Calculated properties

crystal; symmetry; functional; remark; result
monoclinic C₁₉H₁₉FeN; P2₁; r2SCAN+rVV10; -; calculated Eg^dir 2.91 eV
monoclinic C₂H₅Cl; P2₁/c; HSE06; -; "calculated Eg^dir 7.22 eV; calculated SOC-corrected band gap 7.18 eV"
cubic Rb₂PbNiBr₆; Fm3̄m; r2SCAN+U+rVV10; -; "calculated Eg^dir 2.14 eV; calculated SOC-corrected band gap 1.90 eV"
monoclinic CsKNiI₄; P2₁/m; r2SCAN+U+rVV10; -; "calculated Eg^dir 1.84 eV; calculated SOC-corrected band gap 1.62 eV"
orthorhombic Sr₂YMnS₅; Cmc2₁; HSE06; -; calculated Eg^dir 0.94 eV
Tl2ZnSnTe4; I-42m; HSE06; -; "calculated Eg^dir 0.86 eV; calculated SOC-corrected band gap 0.68 eV; calculated minimum direct band gap with spin-orbit coupling 0.70 eV"
LaScTe3; Pnma; HSE06; -; "calculated Eg^dir 0.19 eV; calculated SOC-corrected band gap 0.10 eV; calculated minimum direct band gap with spin-orbit coupling 0.12 eV"
monoclinic C₄H₁₄Cl₂NO₈Sm; P2₁; HSE06; 4f levels left out; calculated Eg^dir 6.49 eV
Cs2SnF4; Cmcm; HSE06; -; "calculated Eg^dir 2.74 eV; calculated SOC-corrected band gap 2.70 eV; calculated minimum direct band gap with spin-orbit coupling 2.73 eV"
monoclinic Na₂In₂B₂P₄O₁₆(OH)₂; P2₁/c; HSE06; -; "calculated Eg^dir 6.36 eV; calculated SOC-corrected band gap 6.30 eV"
monoclinic Rb₂MgHf₂Se₆; C2/m; r2SCAN+rVV10; -; "calculated Eg^dir 2.18 eV; calculated SOC-corrected band gap 1.55 eV"
monoclinic Na₂TiSb₂S₆; C2/m; r²SCAN; -; "calculated Eg^dir 0.68 eV; calculated SOC-corrected band gap 0.59 eV"